SnBiSbSe4 (R3m), sheet, 1 layer
functional: r²SCAN+rVV10
remark: doubtful
electron affinity (EA): 5.0 eV

Mg2Zn2S3Se (P3m1), (11-20) surface, 5.9 Å film
functional: PBE0@PBE
electron affinity (EA): 2.6 eV